Relaxed structures from a DFT study of the Se vacancy at the perfect screw dislocation in ZnSe (F-43m)

They can include metastable forms and reference structures, such as a clean host or a free molecule. Learned potentials proposed many of the starting structures, and made any amorphous part.

The defect in the dipole's cell (Se287Zn288), relaxed in r2SCAN:
575
Lattice="21.2817 -19.6264 2.0022 20.5827 19.6264 -2.0039 0 0 16.0278" pbc="T T T"
Zn 30.055 10.247 -0.933
Se 13.786 9.35 -0.845
Zn 27.706 7.041 -0.696
Se 27.721 9.479 -0.72
Zn 16.101 10.16 -0.682
Se 16.099 12.625 -0.706
Se 20.761 9.388 -0.57
Zn 23.069 10.231 -0.584
Zn 18.416 13.437 -0.559
Zn 25.38 13.522 -0.613
Se 18.46 6.09 -0.534
Se 25.411 6.188 -0.529
Zn 20.764 6.933 -0.49
Se 23.067 12.686 -0.542
Zn 25.408 3.748 -0.35
Se 18.391 15.893 -0.428
Zn 20.699 16.737 -0.367
Se 23.133 2.874 -0.274
Zn 18.483 3.636 -0.343
Se 20.628 19.185 -0.075
Zn 40.77 0.392 -0.037
Se 20.955 -0.434 0.061
Se 27.895 -0.379 0.102
Zn 16.348 0.346 0.058
Zn 23.226 0.435 0.063
Se 14.086 -0.51 0.163
Zn 21.034 -2.882 0.324
Se 5.66 2.92 0.312
Se 25.714 -3.644 0.41
Zn 14.107 -2.929 0.544
Zn 28.033 -2.854 0.506
Zn 35.861 3.59 0.539
Zn 7.932 3.796 0.582
Zn 33.059 0.401 0.709
Se 7.962 6.225 0.71
Se 30.4 -6.937 0.786
Se 33.508 2.829 0.807
Zn 11.804 -6.162 0.921
Se 11.801 -3.727 0.945
Zn 31.236 6.955 0.945
Se 10.293 9.391 0.941
Zn 32.731 -6.189 1.024
Se 32.746 -3.734 0.963
Se 31.225 9.405 1.034
Zn 10.309 6.933 1.051
Zn 12.622 10.162 1.138
Se 9.468 -6.928 1.176
Se 12.677 2.725 1.312
Se 14.966 6.052 1.326
Se 28.9 6.212 1.27
Se 17.271 9.35 1.336
Zn 26.554 10.276 1.307
Zn 14.934 13.411 1.298
Zn 7.108 -2.852 1.437
Zn 35.013 -2.892 1.414
Zn 28.857 3.785 1.4
Zn 17.275 6.889 1.444
Se 24.243 9.438 1.415
Zn 19.582 10.183 1.425
Se 19.58 12.641 1.444
Se 26.558 12.728 1.369
Se 4.777 -3.645 1.549
Zn 14.979 3.582 1.519
Se 21.941 6.137 1.525
Zn 24.24 6.988 1.478
Zn 21.891 13.48 1.471
Se 21.864 15.935 1.62
Se 19.674 2.829 1.693
Se 26.596 2.91 1.658
Zn 21.961 3.688 1.711
Se 35.054 -0.482 1.805
Se 6.889 -0.377 1.823
Zn 2.322 0.438 1.919
Zn 19.794 0.389 2.04
Zn 37.298 0.411 1.964
Se 17.52 -0.472 2.085
Se 24.432 -0.395 2.077
Zn 12.789 0.288 2.072
Zn 26.697 0.491 2.076
Zn 8.998 0.632 2.243
Se 20.014 -16.797 2.284
Zn 22.314 -15.931 2.269
Se 22.221 -3.685 2.344
Zn 4.49 3.744 2.328
Se 22.285 -13.486 2.449
Zn 17.568 -2.916 2.364
Zn 24.522 -2.846 2.383
Se 37.127 2.81 2.439
Zn 17.617 -12.731 2.531
Zn 24.589 -12.635 2.506
Zn 19.93 -9.434 2.537
Se 19.931 -6.982 2.51
Zn 22.235 -6.138 2.492
Se 15.277 -3.76 2.538
Se 17.621 -10.279 2.614
Se 24.589 -10.185 2.559
Se 26.907 -6.896 2.602
Zn 15.284 -6.201 2.641
Se 29.246 -3.627 2.571
Se 9.141 3.006 2.609
Se 15.3 -13.577 2.656
Zn 26.9 -9.351 2.68
Zn 12.972 -9.446 2.824
Zn 29.233 -6.098 2.753
Se 31.783 -0.439 2.787
Se 12.969 -7.001 2.893
Zn 31.588 -2.898 2.932
Zn 32.426 3.734 2.887
Se 32.398 6.163 2.935
Zn 10.652 -2.848 2.977
Se 33.9 -7.009 3.052
Se 11.476 6.085 3.1
Zn 30.056 10.24 3.077
Zn 8.303 -6.089 3.218
Se 10.779 -0.448 3.233
Zn 11.523 3.623 3.221
Se 13.788 9.337 3.169
Zn 13.803 6.877 3.299
Zn 27.728 7.004 3.307
Se 27.728 9.452 3.284
Zn 16.105 10.145 3.329
Se 16.105 12.601 3.308
Se 36.222 -3.765 3.377
Se 8.307 -3.627 3.384
Se 30.07 3.045 3.404
Se 20.758 9.389 3.433
Zn 23.066 10.232 3.422
Zn 18.411 13.438 3.449
Zn 25.378 13.525 3.392
Se 18.458 6.089 3.468
Se 25.42 6.176 3.476
Zn 20.76 6.935 3.515
Se 23.066 12.687 3.463
Zn 38.514 -2.919 3.595
Zn 3.589 -2.849 3.583
Se 16.188 2.78 3.576
Se 18.392 15.893 3.587
Zn 20.693 16.743 3.643
Zn 29.938 0.688 3.7
Se 23.147 2.869 3.731
Zn 18.481 3.635 3.661
Zn 25.428 3.734 3.659
Se 38.472 -0.473 3.901
Se 3.466 -0.398 3.895
Zn 33.832 0.337 3.945
Zn 40.747 0.399 3.949
Zn 5.725 0.498 3.878
Se 20.603 19.191 3.93
Se 20.978 -0.43 4.062
Se 27.868 -0.379 4.132
Zn 16.345 0.345 4.063
Zn 23.261 0.43 4.058
Se 23.487 -16.751 4.248
Se 14.084 -0.511 4.169
Zn 18.851 -15.965 4.327
Zn 21.038 -2.877 4.326
Se 5.66 2.92 4.319
Se 18.744 -3.725 4.375
Se 25.715 -3.641 4.418
Se 18.809 -13.523 4.506
Se 25.761 -13.44 4.509
Zn 21.116 -12.676 4.464
Se 21.108 -10.228 4.536
Se 23.414 -6.933 4.507
Zn 18.76 -6.173 4.512
Zn 28.041 -2.857 4.526
Zn 35.897 3.611 4.503
Zn 16.459 -9.456 4.633
Zn 23.415 -9.385 4.556
Se 16.456 -7.01 4.635
Zn 25.723 -6.099 4.582
Zn 14.107 -2.93 4.551
Zn 7.932 3.794 4.59
Zn 14.153 -12.711 4.7
Zn 28.066 -12.606 4.696
Se 28.07 -10.161 4.703
Se 33.608 2.734 4.734
Se 7.961 6.222 4.718
Se 14.143 -10.266 4.804
Se 30.396 -6.942 4.792
Zn 30.403 -9.402 4.912
Zn 11.803 -6.165 4.928
Se 10.291 9.387 4.948
Zn 32.727 -6.186 5.025
Se 11.801 -3.729 4.952
Se 32.743 -3.739 4.965
Zn 31.225 6.969 4.988
Zn 10.309 6.929 5.058
Se 31.223 9.415 5.056
Zn 12.62 10.158 5.145
Se 9.467 -6.933 5.184
Se 12.675 2.723 5.32
Se 14.965 6.047 5.337
Se 28.899 6.2 5.303
Se 17.278 9.333 5.344
Zn 26.554 10.273 5.3
Zn 14.933 13.392 5.299
Zn 35.051 -2.964 5.374
Zn 7.105 -2.853 5.443
Se 24.242 9.434 5.417
Zn 19.584 10.179 5.431
Se 19.585 12.637 5.449
Se 26.557 12.726 5.37
Zn 14.977 3.578 5.527
Zn 28.879 3.765 5.484
Se 21.939 6.135 5.527
Zn 17.277 6.875 5.451
Zn 24.24 6.983 5.476
Zn 21.893 13.48 5.476
Se 4.774 -3.644 5.554
Se 21.867 15.936 5.625
Se 19.673 2.829 5.696
Se 26.603 2.909 5.678
Zn 21.962 3.685 5.709
Se 35.095 -0.544 5.804
Se 6.888 -0.378 5.835
Zn 2.301 0.435 5.929
Zn 37.338 0.365 5.935
Zn 19.795 0.388 6.033
Se 17.52 -0.472 6.087
Se 24.437 -0.392 6.093
Zn 12.789 0.286 6.079
Zn 26.713 0.491 6.116
Se 20.029 -16.792 6.291
Zn 22.322 -15.929 6.275
Se 22.214 -3.685 6.349
Zn 8.995 0.631 6.256
Zn 4.49 3.742 6.336
Zn 17.569 -2.916 6.369
Zn 24.513 -2.842 6.385
Se 37.136 2.783 6.42
Se 22.289 -13.484 6.455
Zn 17.631 -12.723 6.534
Zn 24.591 -12.635 6.512
Zn 19.933 -9.431 6.544
Se 19.93 -6.98 6.517
Zn 22.234 -6.137 6.498
Se 15.278 -3.759 6.545
Se 17.625 -10.273 6.621
Se 24.588 -10.185 6.566
Se 26.901 -6.901 6.608
Zn 15.285 -6.2 6.65
Se 29.235 -3.632 6.583
Se 31.698 -0.425 6.637
Se 9.139 3.006 6.619
Se 15.318 -13.561 6.663
Zn 26.899 -9.354 6.685
Zn 12.972 -9.442 6.838
Zn 29.225 -6.097 6.754
Se 12.969 -6.997 6.903
Zn 31.569 -2.821 6.899
Zn 32.398 3.62 6.854
Se 32.409 6.078 6.922
Zn 10.652 -2.849 6.984
Se 33.895 -7.013 7.06
Se 11.474 6.083 7.109
Zn 30.053 10.248 7.091
Zn 8.303 -6.09 7.224
Se 10.779 -0.449 7.24
Zn 11.522 3.622 7.23
Se 13.786 9.335 7.179
Zn 13.802 6.875 7.308
Zn 27.708 7.033 7.301
Se 27.721 9.473 7.289
Zn 16.111 10.118 7.334
Se 16.121 12.572 7.299
Se 36.212 -3.784 7.395
Se 8.307 -3.628 7.389
Se 20.759 9.386 7.439
Zn 23.068 10.23 7.425
Zn 25.38 13.522 7.395
Se 30.083 2.893 7.45
Se 18.457 6.087 7.48
Se 25.412 6.18 7.481
Zn 20.761 6.931 7.519
Se 23.067 12.686 7.468
Zn 18.422 13.428 7.455
Zn 38.503 -2.929 7.601
Zn 3.59 -2.847 7.589
Se 16.188 2.778 7.583
Se 18.398 15.887 7.592
Zn 20.701 16.736 7.648
Se 23.137 2.871 7.735
Zn 18.481 3.633 7.667
Zn 25.419 3.736 7.663
Zn 33.748 0.247 7.769
Se 38.441 -0.485 7.937
Se 3.455 -0.397 7.904
Zn 5.716 0.498 7.886
Se 20.591 19.185 7.938
Zn 23.231 0.43 8.046
Zn 40.722 0.39 7.96
Se 20.957 -0.435 8.064
Zn 16.347 0.344 8.068
Zn 30.138 0.487 8.132
Se 14.085 -0.51 8.176
Se 27.878 -0.378 8.169
Se 23.488 -16.752 8.257
Zn 18.847 -15.974 8.326
Zn 21.035 -2.882 8.333
Se 5.657 2.92 8.33
Se 18.74 -3.73 8.383
Se 25.688 -3.654 8.422
Se 18.812 -13.53 8.511
Se 25.76 -13.442 8.517
Zn 21.117 -12.681 8.47
Se 21.105 -10.233 8.543
Se 23.405 -6.939 8.514
Zn 18.756 -6.178 8.52
Zn 27.994 -2.838 8.51
Zn 35.909 3.59 8.462
Zn 16.454 -9.465 8.64
Zn 23.412 -9.391 8.562
Se 16.452 -7.017 8.642
Zn 25.713 -6.11 8.585
Zn 14.107 -2.929 8.558
Zn 7.929 3.794 8.599
Zn 14.147 -12.732 8.699
Zn 28.064 -12.609 8.703
Se 28.066 -10.165 8.71
Se 33.623 2.68 8.725
Se 7.96 6.223 8.726
Se 14.137 -10.283 8.811
Se 30.385 -6.949 8.797
Zn 30.399 -9.409 8.917
Zn 11.803 -6.162 8.937
Se 32.699 -3.74 8.946
Zn 32.713 -6.197 9.024
Se 11.801 -3.726 8.96
Zn 31.235 6.942 8.955
Se 10.289 9.389 8.955
Zn 10.308 6.929 9.066
Se 31.227 9.395 9.054
Se 9.467 -6.927 9.194
Zn 12.616 10.161 9.151
Se 12.676 2.725 9.328
Se 14.967 6.048 9.345
Se 28.89 6.238 9.286
Zn 26.549 10.281 9.309
Zn 14.952 13.336 9.28
Zn 34.989 -2.993 9.354
Zn 7.108 -2.852 9.448
Zn 28.865 3.816 9.385
Se 17.276 9.34 9.364
Se 24.24 9.438 9.424
Zn 19.587 10.172 9.439
Se 26.556 12.732 9.379
Zn 14.979 3.578 9.534
Se 21.937 6.135 9.535
Zn 17.278 6.88 9.464
Zn 24.235 6.987 9.48
Se 19.588 12.631 9.457
Zn 21.897 13.476 9.484
Se 4.778 -3.645 9.558
Se 21.873 15.932 9.63
Se 19.668 2.827 9.703
Se 26.6 2.914 9.677
Zn 21.955 3.685 9.714
Se 34.968 -0.556 9.783
Se 6.889 -0.377 9.838
Zn 2.294 0.435 9.939
Zn 37.232 0.373 9.918
Zn 19.791 0.386 10.043
Se 17.517 -0.474 10.095
Se 24.376 -0.404 10.093
Zn 12.79 0.288 10.086
Zn 26.623 0.48 10.069
Se 20.027 -16.798 10.296
Zn 22.32 -15.934 10.28
Zn 8.996 0.634 10.26
Zn 4.483 3.741 10.346
Se 22.208 -3.691 10.36
Zn 17.567 -2.919 10.377
Zn 24.507 -2.853 10.397
Se 31.355 -0.392 10.44
Se 37.132 2.779 10.406
Se 22.286 -13.489 10.463
Zn 17.629 -12.733 10.534
Zn 24.587 -12.64 10.52
Se 19.926 -6.986 10.525
Zn 22.23 -6.143 10.507
Se 17.623 -10.282 10.627
Se 24.582 -10.191 10.574
Zn 19.93 -9.437 10.551
Se 26.885 -6.91 10.616
Se 15.276 -3.762 10.553
Se 29.177 -3.655 10.58
Se 9.141 3.008 10.626
Se 15.317 -13.58 10.662
Zn 26.892 -9.363 10.693
Zn 15.283 -6.203 10.656
Zn 12.971 -9.447 10.841
Zn 29.206 -6.122 10.758
Zn 31.48 -2.849 10.835
Se 12.967 -7.003 10.91
Zn 32.472 3.668 10.854
Se 32.417 6.099 10.923
Zn 10.652 -2.846 10.992
Se 33.89 -7.002 11.065
Se 11.476 6.087 11.116
Zn 30.054 10.243 11.086
Zn 8.302 -6.086 11.232
Se 10.779 -0.446 11.248
Zn 33.392 0.67 11.214
Zn 11.524 3.625 11.237
Se 13.787 9.344 11.183
Se 36.25 -3.821 11.323
Zn 13.804 6.881 11.314
Zn 27.704 7.036 11.305
Se 27.72 9.476 11.294
Se 16.101 12.61 11.333
Se 8.308 -3.625 11.397
Se 30.065 3.096 11.417
Se 20.761 9.386 11.449
Zn 16.106 10.145 11.351
Zn 23.068 10.23 11.435
Zn 25.381 13.524 11.405
Se 18.459 6.087 11.489
Se 25.408 6.185 11.485
Zn 20.763 6.931 11.528
Se 23.069 12.685 11.477
Zn 18.421 13.41 11.462
Zn 38.541 -2.96 11.621
Zn 3.598 -2.85 11.594
Zn 29.725 0.769 11.641
Se 16.189 2.778 11.592
Se 18.416 15.874 11.599
Se 23.13 2.872 11.741
Zn 18.482 3.633 11.677
Zn 25.406 3.743 11.652
Zn 20.72 16.741 11.655
Se 38.375 -0.493 11.923
Se 3.461 -0.399 11.904
Zn 5.721 0.499 11.89
Se 20.593 19.189 11.931
Zn 40.709 0.382 11.954
Se 20.951 -0.436 12.077
Zn 16.347 0.344 12.077
Zn 23.223 0.434 12.071
Se 14.085 -0.511 12.184
Se 27.757 -0.389 12.173
Se 23.478 -16.753 12.269
Zn 18.854 -15.981 12.325
Zn 21.031 -2.883 12.344
Se 5.659 2.921 12.335
Se 18.738 -3.731 12.392
Se 25.699 -3.648 12.439
Zn 35.898 3.564 12.424
Se 18.806 -13.538 12.518
Se 25.757 -13.443 12.525
Zn 21.112 -12.685 12.477
Se 23.407 -6.939 12.524
Zn 18.756 -6.18 12.528
Se 21.103 -10.236 12.551
Zn 16.456 -9.465 12.645
Zn 23.41 -9.392 12.571
Se 16.452 -7.019 12.649
Zn 25.715 -6.106 12.6
Zn 14.107 -2.93 12.565
Zn 28.022 -2.861 12.551
Zn 7.932 3.798 12.605
Zn 14.165 -12.729 12.698
Zn 28.062 -12.608 12.712
Se 28.066 -10.162 12.718
Se 33.629 2.593 12.722
Se 7.963 6.227 12.733
Se 14.141 -10.283 12.816
Se 30.378 -6.944 12.802
Zn 30.401 -9.408 12.927
Zn 11.803 -6.164 12.943
Se 32.652 -3.676 12.938
Zn 32.688 -6.169 13.017
Se 11.801 -3.728 12.967
Zn 31.231 6.957 12.97
Se 10.296 9.398 12.962
Zn 10.312 6.937 13.073
Se 31.226 9.404 13.056
Se 9.467 -6.931 13.197
Zn 12.622 10.182 13.151
Zn 35.001 -3.487 13.311
Se 12.678 2.726 13.335
Se 28.882 6.259 13.302
Zn 26.551 10.28 13.319
Zn 14.929 13.438 13.32
Zn 28.814 3.848 13.434
Se 14.968 6.051 13.35
Se 17.277 9.344 13.367
Se 24.242 9.438 13.433
Zn 19.589 10.175 13.449
Se 26.557 12.731 13.387
Zn 7.109 -2.85 13.456
Zn 14.98 3.581 13.541
Se 21.939 6.136 13.545
Zn 17.278 6.884 13.47
Zn 24.238 6.988 13.492
Se 19.587 12.634 13.469
Zn 21.897 13.476 13.492
Se 4.779 -3.644 13.567
Se 21.874 15.933 13.641
Se 19.671 2.828 13.713
Se 26.572 2.924 13.681
Zn 21.958 3.687 13.727
Se 6.893 -0.376 13.842
Zn 2.3 0.434 13.935
Zn 37.741 0.561 13.991
Se 17.516 -0.474 14.105
Se 24.38 -0.399 14.115
Zn 12.791 0.288 14.094
Zn 19.789 0.388 14.057
Zn 26.622 0.508 14.137
Se 20.001 -16.806 14.315
Zn 22.306 -15.939 14.294
Zn 9.001 0.635 14.263
Se 22.209 -3.69 14.368
Zn 17.567 -2.918 14.386
Zn 24.507 -2.849 14.409
Se 37.068 2.809 14.441
Zn 4.486 3.743 14.35
Se 22.28 -13.492 14.471
Zn 17.616 -12.74 14.537
Zn 24.585 -12.637 14.527
Se 19.926 -6.988 14.533
Zn 22.229 -6.143 14.515
Se 17.618 -10.288 14.634
Se 24.588 -10.186 14.581
Zn 19.926 -9.44 14.558
Se 26.909 -6.893 14.624
Se 15.276 -3.762 14.56
Se 29.27 -3.614 14.596
Se 9.143 3.009 14.631
Se 15.306 -13.604 14.668
Zn 26.9 -9.35 14.701
Zn 15.283 -6.203 14.663
Se 31.977 -0.412 14.729
Zn 12.974 -9.447 14.848
Zn 29.234 -6.089 14.778
Se 12.968 -7.003 14.916
Zn 32.372 3.638 14.858
Se 32.402 6.087 14.918
Zn 10.652 -2.847 14.998
Zn 31.596 -2.802 14.998
Se 33.89 -6.975 15.053
Se 11.477 6.089 15.122
Zn 8.303 -6.087 15.237
Zn 11.525 3.627 15.243
Se 10.78 -0.447 15.255
Zn 13.804 6.887 15.317
Se 36.182 -3.683 15.39
Se 8.308 -3.626 15.404
Se 30.033 2.971 15.372
Zn 29.989 0.572 15.512
Zn 38.537 -2.941 15.589
Zn 3.598 -2.849 15.604
Se 16.19 2.78 15.599
Se 3.464 -0.397 15.905
Zn 5.724 0.499 15.893
Se 38.472 -0.497 15.979
Se 23.481 -16.754 16.273
Zn 18.83 -15.96 16.353
Se 18.74 -3.731 16.399
Se 18.797 -13.526 16.528
Se 25.759 -13.441 16.53
Zn 21.112 -12.683 16.485
Se 23.413 -6.935 16.529
Zn 18.756 -6.179 16.534
Se 21.104 -10.234 16.557
Zn 23.412 -9.389 16.577
Zn 25.723 -6.103 16.604
Zn 14.147 -12.742 16.704
Zn 28.064 -12.605 16.718
Se 28.071 -10.158 16.724
Zn 16.452 -9.468 16.652
Se 16.452 -7.02 16.656
Se 14.138 -10.291 16.821
Zn 30.404 -9.4 16.934
